Compound & Space group & System & Method & Remark & Result \\
\hline
zinc-blende GaAs & F-43m & Sn on Ga's site next to a vacancy of Ga, in its lowest form at each charge & r²SCAN & - & relaxation volume (charge -2, Fermi level at the valence band top) -4.8 Å³; relaxation volume (charge -2, Fermi level at the conduction band bottom) -40.2 Å³; slope of the formation energy with tensile biaxial strain in the (001) plane (charge -2, Fermi level at the valence band top, minimum over orientations) 22 meV/%; slope of the formation energy with tensile biaxial strain in the (001) plane (charge -2, Fermi level at the valence band top, maximum over orientations) 30 meV/%; slope of the formation energy with tensile strain under uniaxial stress along [110] (charge -2, Fermi level at the valence band top, minimum over orientations) 7 meV/%; slope of the formation energy with tensile strain under uniaxial stress along [110] (charge -2, Fermi level at the valence band top, maximum over orientations) 17 meV/% \\
C (carbon) & Fd-3m & Se_C at the (111) intrinsic stacking fault, charge state 0 & r2SCAN (VASP) & - & relaxation volume (far from the fault) 13.0 Å³ \\
wurtzite AlN & P63mc & C on N's site next to Ca on Al's site, in its lowest form at each charge & HSE & the pair may not be bound; not checked against measurements & relaxation volume (charge -2, Fermi level at the valence band top) 17.1 Å³; relaxation volume (charge -2, Fermi level at the conduction band bottom) 3.1 Å³; slope of the formation energy with tensile biaxial strain in the (001) plane (charge -2, Fermi level at the valence band top) -683 meV/%; slope of the formation energy with tensile strain under uniaxial stress along [100] (charge -2, Fermi level at the valence band top) -242 meV/% \\
4H-silicon carbide & P6_3mc & As_Si–Be_Si pair, most stable geometry for each charge state & HSE & not checked against measurements & relaxation volume (charge 0) 1.4 Å³; slope of the formation energy with tensile biaxial strain in the (001) plane (charge 0) -26 meV/%; slope of the formation energy with tensile strain under uniaxial stress along [100] (charge 0, minimum over orientations) -26 meV/%; slope of the formation energy with tensile strain under uniaxial stress along [100] (charge 0, maximum over orientations) -2 meV/% \\